Simulation summary

Calculations on Ag10 Ba1 La1 (space group Pmmm) with DFT-r2SCAN yield an interband ε<sub>2</sub> at 3 eV of 4.0 and an interband ε<sub>2</sub> at 5 eV of 4.9.
Calculations on Cs1 O3 Y1 Zn1 (space group Cmcm) with DFT-r2SCAN yield a volume per atom of 18.1 Å3/atom.
With DFT-r2SCAN, we obtain for Cu4 Mn1 Zr1 (space group F-43m) a shortest Cu–Cu bond length of 2.44 Å, a shortest Mn–Cu distance of 2.87 Å and a shortest Zr–Cu distance of 2.87 Å.
Calculations on Co1 Pd2 Y6 (space group P2<sub>1</sub>/c) with DFT-r2SCAN yield an Y 4d contribution to N(E<sub>F</sub>) in states per eV per Y atom of 0.98, a Co 3d contribution to N(E<sub>F</sub>) in states per eV per Co atom of 0.36 and a Pd 4d contribution to N(E<sub>F</sub>) in states per eV per Pd atom of 0.10.
With r2SCAN+U, we obtain for C1 K3 Ni1 O7 P1 (space group Pmmn) a mean Bader effective charge Q<sub>B</sub> of K of 0.87 e, a mean Bader effective charge Q<sub>B</sub> of Ni of 1.41 e, a mean Bader effective charge Q<sub>B</sub> of C of 2.32 e, a mean Bader effective charge Q<sub>B</sub> of P of 3.86 e and a mean Bader effective charge Q<sub>B</sub> of O of -1.46 e.
Calculations on Al1 La1 O6 W1 (space group P312) with DFT-r2SCAN yield a B<sub>0</sub> of 153 GPa.
With DFT-r2SCAN, we obtain for La2CuSbS5 (space group Ima2) an effective electron mass in the a direction of 0.49 m₀, an electron effective mass along the b axis of 1.1 m₀ and a c-axis electron effective mass of 3.8 m₀.
With r2SCAN shifted to the HSE06 gap, we obtain for Gd1 H1 O2 (space group P2<sub>1</sub>/m) a refractive index in the long-wavelength limit of 1.88, a clamped-ion dielectric permittivity ε(∞) of 3.53, an optical constant n at 589 nm of 1.91, a birefringence Δn at long wavelengths of 0.051, a birefringence at 589 nm of 0.053 and an Abbe value of 47.